| compound | system | theory | remark | result |
|---|---|---|---|---|
| amorphous Al₂O₃ with 7.2 OH/nm² | reaction [C8H17S]* + MoO2Cl2 → Cl* + [C8H17S]MoO2Cl at a full inhibitor layer of 1-octanethiol (bound by OctSH + OH* → C8H17S* + H2O; 4.5 per nm²), 1.11 nm² surface unit cell, gas-phase pressure of 10 Pa | transition-state theory on HSE06-D3(BJ)//r2SCAN+rVV10 | not checked against measurements; one patch of a glass that a learned potential made; the slab has a lower form; with estimated vibrations | Ea for desorption of the gaseous product (Arrhenius, 400 °C) 1.17 eV; log10 of the rate coefficient for desorption of the gaseous product in s⁻¹ at 400 °C 10.7 |
| (101) surface of α-cristobalite SiO₂ at a coverage of 4.9 OCH₃ nm⁻² | reaction OMe* + BuSH → SBu* + MeOH (BuSH = butanethiol), 1.63 nm² surface unit cell, gas-phase pressure of 10 Pa | transition-state theory on optB88-vdW//r2SCAN+rVV10 | not checked against measurements | Ea for desorption of the gaseous product (Arrhenius, 250 °C) 0.36 eV; log10 of the rate coefficient for desorption of the gaseous product in s⁻¹ at 250 °C 12.1 |
| amorphous HfO2 with 6.7 OH per nm² | reaction Ru(tmm)(CO)3 → Ru(tmm)(CO)2* + CO (Ru(tmm)(CO)3 = tricarbonyl(trimethylenemethane)ruthenium), 1.19 nm² cell, gas at 10 Pa | transition-state theory on rev-vdW-DF2//r2SCAN+rVV10 | not checked against measurements; one patch of a glass that a learned potential made; with estimated vibrations | Ea for desorption of the gaseous product (Arrhenius, 250 °C) 0.26 eV; log10 of the rate coefficient for desorption of the gaseous product in s⁻¹ at 250 °C 11.4 |
| amorphous Si₃N₄ with surface densities of 4.3 NH₂ and 4.3 NH per nm² | reaction N-H* + Ge2H6 → N-GeH3* + GeH4, 1.16 nm² surface unit cell, gas-phase pressure of 10 Pa | transition-state theory on r2SCAN+rVV10 | not checked against measurements; its edge-sharing tetrahedra may be unusually reactive; one patch of a glass that a learned potential made; the slab has a lower form | Ea for desorption of the gaseous product (Arrhenius, 250 °C) 0.19 eV; log10 of the pre-exponential factor for product desorption in s⁻¹ at 250 °C 14.5; log10 of the rate coefficient for desorption of the gaseous product in s⁻¹ at 250 °C 12.6 |